{"formula": "monoclinic MgHgS2", "sg": "No. 8", "xc": "r2SCAN", "averaged Mg self-IFC [N/m]": 105, "averaged Hg self-IFC [N/m]": 71, "averaged S self-IFC [N/m]": 118}
{"formula": "LiInSe2", "sg": "Pna21", "xc": "r²SCAN+rVV10", "averaged Li self-IFC [N/m]": 45, "averaged In self-IFC [N/m]": 146, "averaged Se self-IFC [N/m]": 112}
{"formula": "CoNb3S6", "sg": "P6322", "xc": "r2SCAN", "averaged Co self-IFC [N/m]": 90, "averaged Nb self-IFC [N/m]": 283, "averaged S self-IFC [N/m]": 183}
{"formula": "MgBeS2", "sg": "I-42d", "xc": "r2SCAN", "averaged Mg self-IFC [N/m]": 120, "averaged Be self-IFC [N/m]": 124, "averaged S self-IFC [N/m]": 156}
{"formula": "YCo2Ge2", "sg": "I4/mmm", "xc": "r2SCAN", "averaged Y self-IFC [N/m]": 95, "averaged Co self-IFC [N/m]": 170, "averaged Ge self-IFC [N/m]": 189}
{"formula": "tetragonal Y2CoGa8", "sg": "No. 123", "xc": "r2SCAN", "averaged Y self-IFC [N/m]": 160, "averaged Co self-IFC [N/m]": 153, "averaged Ga self-IFC [N/m]": 86}
{"formula": "tetradymite-type Bi2Te2Se", "sg": "No. 166", "xc": "r²SCAN+rVV10", "averaged Bi self-IFC [N/m]": 79, "averaged Te self-IFC [N/m]": 78, "averaged Se self-IFC [N/m]": 58}
{"formula": "tetragonal lithium nitride hydride", "sg": "No. 88", "xc": "r2SCAN", "averaged Li self-IFC [N/m]": 77, "averaged N self-IFC [N/m]": 156, "averaged H self-IFC [N/m]": 41}